AuYLaSi<sub>3</sub> (space group #69), neutral point defect Si<sub>Au</sub>, 24 atoms per supercell / vdW-DF / electronic DOS in a window of about ±0.4 eV centered on the Fermi energy: 0.367 states/eV per atom
Al<sub>6</sub>CuCo (space group #47), neutral point defect Cu<sub>Co</sub>, 32 atoms per supercell / WC / electronic DOS in a window of about ±0.4 eV centered on the Fermi energy: 0.435 states/eV per atom
AgRuO<sub>4</sub> (space group #15), point defect Co<sub>Ru</sub>, 1 out of 4 / r²SCAN / electronic DOS in a window of about ±0.4 eV centered on the Fermi energy: 0.421 states/eV per atom
Ni<sub>2</sub>Ge (dinickel germanide) (space group #189) / r²SCAN / electronic DOS in a window of about ±0.4 eV centered on the Fermi energy: 0.428 states/eV per atom
Zn<sub>11</sub>NiMg (space group #2), neutral point defect v<sub>Zn</sub> (next to 2 Mg, 1 Ni and 9 Zn), 26 atoms per supercell / HSE / electronic DOS in a window of about ±0.4 eV centered on the Fermi energy: 0.244 states/eV per atom
Al<sub>2</sub>TaTi<sub>5</sub>C<sub>4</sub> (space group #164) / GGA-PBEsol / electronic DOS in a window of about ±0.4 eV centered on the Fermi energy: 0.344 states/eV per atom
BaPtZn (space group P63/mmc), Rb substituting for Ba, 1 in 8 / GGA-PBEsol (remark: doubtful) / electronic DOS in a window of about ±0.4 eV centered on the Fermi energy: 0.343 states/eV per atom
LiIrPb2O6 (space group R3), Mg substituting for Li, 1 in 4 / OFR2 / electronic DOS in a window of about ±0.4 eV centered on the Fermi energy: 0.393 states/eV per atom
AlGa<sub>2</sub>Ir<sub>3</sub> (space group #123) / HSE (remark: doubtful: the average over energy may be far from the value at the Fermi level itself, and can even change the other way) / electronic DOS in a window of about ±0.4 eV centered on the Fermi energy: 0.259 states/eV per atom
Hf3TiIr12 (space group P4/mmm), neutral C interstitial, 32-atom cell / r²SCAN+SOC / electronic DOS in a window of about ±0.4 eV centered on the Fermi energy: 0.531 states/eV per atom
VS (vanadium monosulfide) (space group #187) / r²SCAN+D3(BJ)-ATM+SOC / electronic DOS in a window of about ±0.4 eV centered on the Fermi energy: 0.674 states/eV per atom
Ni<sub>2</sub>SrGe (space group #194), point defect Ag<sub>Ni</sub>, 1 out of 16 / TM / electronic DOS in a window of about ±0.4 eV centered on the Fermi energy: 0.613 states/eV per atom